Calculated properties

formula	space group	case	functional	remark	result
Ir₃CeB	Pm3̄m, No. 221	(100)-oriented surface	RPBE	-	adsorption energy of atomic nitrogen at the GGA-RPBE level -0.69 eV
V₇B₈O₂₄	P1, No. 1	-	r2SCAN+U	-	bulk modulus 155 GPa
indium oxide fluoride (InOF)	Pmmn, No. 59	-	rev-vdW-DF2	-	total magnetic moment per atom 0.00 μB per atom
CoMg₂Cs₂Sb₃O₁₂	P1̄, No. 2	-	r2SCAN	-	total magnetic moment per atom 0.00 μB per atom
ordered Sn₀.₁Si₀.₉	P2/c, No. 13	-	r2SCAN+rVV10	-	shear modulus 62 GPa; Young's modulus 151 GPa
molybdenum dinitride (MoN₂)	R3̄m, No. 166	(202̄5)-oriented surface	r2SCAN+rVV10	-	surface energy γ 1.51 J m-2
La23GdCu7MnO48	Cm	-	r2SCAN+U	the magnetic order is undecided	maximum on-site magnetic moment 6.89 μ_B; saturation magnetic polarisation J_s 0.11 T; energetic preference for ferromagnetism over the lowest-lying alternative ordering 0.0 meV per magnetic atom
Cu₂ThSrGe₂N₂	P4mm, No. 99	-	PBEsol	-	formation enthalpy -0.71 eV per atom